First-principles data

ITeY [C2/m] by DFT-HSE06 -> calculated smallest direct gap 1.75 eV
β-P4Ru [P-1] by Slack's formula on r2SCAN+rVV10's elastic constants -> lattice thermal conductivity estimated with the Slack equation at 300 K 31.3 W/m·K
CaKOs4P4 [Cmmm] by r2SCAN+rVV10 -> E_f -0.5 eV/atom
Fe3Ir [R-3m] by DFT-r2SCAN -> average volume per atom 13 A^3/atom
AgLaMg [P-62m] by DFT-PBE -> average volume per atom 27 A^3/atom
BaGe5Ir2 [P4mm] by DFT-r2SCAN -> volumetric mass density 9.43 g cm⁻³, E_compound − E_competing phases 53 meV atom⁻¹, cohesive energy (E_coh) 4.86 eV/atom, total DOS at the Fermi energy 0.33 per eV per atom
AsMnNiO5 [C2/c] by DFT-r2SCAN -> average volume per atom 12 A^3/atom
BaLi2S2 [P-3m1] by r2SCAN+rVV10 -> E_f -1.8 eV/atom